tetragonal SrHfO3 (space group I4/mcm), Cd substituting for Sr, 1 in 8
functional: r2SCAN meta-GGA
remark: doubtful: the cell's symmetry or starting geometry may have kept it from a lower structure
substitution energy: 4.92 eV

Ge2 Mg1 Ru2 (space group I4/mmm), substitutional Os impurity at the Ru site (OsRu), substitution level 1/10
functional: r2SCAN meta-GGA
substitution energy: 0.74 eV

Al3 As6 Ga1 In2 (space group P3m1), substitutional B impurity at the In site (BIn) (site 2 of 2), substitution level 1/8
functional: PET-OMat-S+D3(BJ) (machine-learned potential)
substitution energy: 1.07 eV

Sc12ZnIn3 (space group P4/mmm), Sn substituting for In (site 2 of 2), 1 in 6
functional: PET-OMat-S (machine-learned potential)
substitution energy: -0.61 eV

In1 Ni1 Rh1 Zr1 (space group F4̄3m), substitutional Cd impurity at the In site (CdIn), substitution level 1/8
functional: DFT-LDA
remark: doubtful: it includes the strain energy of another functional's geometry
substitution energy: 0.37 eV

Ir2 Si2 U1 (space group I4/mmm), substitutional Hf impurity at the U site (HfU), substitution level 1/6
functional: HSE06 hybrid DFT
substitution energy: 1.04 eV

Mo3 N4 Ti1 (space group P6₃/mmc), substitutional O impurity at the N site (ON) (next to 6 Mo), substitution level 1/16
functional: DFT (PBEsol)
substitution energy: -0.94 eV

Hf2ZrSnSe8 (space group P3m1), In substituting for Sn, 1 in 4
functional: rVV10
substitution energy: 0.29 eV

Ba3 In2 Sn3 (space group P2₁/m), substitutional Bi impurity at the Sn site (BiSn) (9-fold site), substitution level 1/12
functional: r2SCAN meta-GGA
substitution energy: -0.31 eV

Al2 Cu1 Ga1 Hf3 Rh2 (space group Cm), substitutional Zn impurity at the Al site (ZnAl), substitution level 1/6
functional: DFT (PBEsol)
substitution energy: 0.52 eV

Zr2NbRh (space group P4/mmm), Ir substituting for Rh, 1 in 8
functional: r²SCAN+rVV10
substitution energy: -0.22 eV

B2 CoFe, substitutional Ru impurity at the Co site (RuCo), substitution level 1/16
functional: r2SCAN meta-GGA
remark: doubtful: it includes the strain energy of another functional's geometry
substitution energy: 0.70 eV

TaNiSi (space group R-3m), Zn substituting for Si, 1 in 8
functional: rev-vdW-DF2
remark: doubtful: it includes the strain energy of another functional's geometry
substitution energy: 0.88 eV

Cs1 H2 O2 P1 (space group Pnma), substitutional Sb impurity at the P site (SbP), substitution level 1/8
functional: HSE06 hybrid DFT
substitution energy: 4.39 eV

magnesium orthosilicate (space group Cmc2₁), substitutional Ir impurity at the Mg site (IrMg) (4-fold site), substitution level 1/12
functional: rev-vdW-DF2
remark: doubtful: it includes the strain energy of another functional's geometry
substitution energy: 7.59 eV

Ag2 Cu1 (space group P3m1), substitutional Au impurity at the Ag site (AuAg) (site 6 of 6), substitution level 1/24
functional: vdW-DF2
remark: doubtful: it includes the strain energy of another functional's geometry
substitution energy: -0.15 eV